DFT results

wurtzite AlN, Zr_Al–Si_Al, charge 0, spin 1, about C1 symmetry, nucleus: Al with 4 N at 1.84 to 1.90 Å, 3.22 Å from the atom with the most spin by DD-PBE0 on HSE06 geometries -> quadrupole coupling constant CQ(²⁷Al) -2.99 MHz, N↑ − N↓ in the atom's Voronoi cell 0.015 electrons
corundum (Al₂O₃), Zn_Al–Ca_Al, charge -1, spin 1/2, about C1 symmetry, nucleus: Al with 6 O at 1.85 to 1.96 Å, 1.91 Å from the atom with the most spin by DD-PBE0 on HSE06 geometries -> quadrupole coupling constant CQ(²⁷Al) 3.85 MHz, N↑ − N↓ in the atom's Voronoi cell 0.002 electrons